Calculated properties

Within HSE06, a Nb-on-Sn substitution adjacent to a Sn vacancy (NbSn–VSn) in tetragonal rutile O₂Sn (charge -2, spin 1/2, about C1 symmetry, nucleus: Sn with 6 O at 1.94 to 2.10 Å, 4.73 Å from the atom with the most spin) (remark: the isotropic part lacks core polarization) is found to have a Fermi contact term of the ¹¹⁹Sn hyperfine interaction of 13.2 MHz and an anisotropic ¹¹⁹Sn hyperfine coupling constant b (A∥ = a + 2b) of -1.10 MHz.